O-vacancy defect near the interface between Al2O3 and Ge(001) (3.5 Å into the amorphous Al2O3 film, measured from interface 1 (top (001) surface of Ge in contact with Al2O3), site with 3-fold coordination to Al) was studied in TASK (remark: one site in one model; one charge is only metastable; includes a wider rearrangement of the stack; not converged with the cell's size; a lower structure may be missing; the same calculation in HSE06 missed its lab check), where its +2/+1 CTL with respect to the VBM of Ge equals 2.23 eV and its +2/0 CTL with respect to the VBM of Ge equals 1.40 eV.

Within r2SCAN, a triply O-backbonded Ge dangling bond near the interface of nitrogen-incorporated GeO2 on Ge(001) (distance from interface 1 into the amorphous GeO2: 5.1 Å) (remark: one site in one model; the same calculation in HSE06 missed its lab check) is found to have a 0/-1 CTL with respect to the VBM of Ge of 0.15 eV.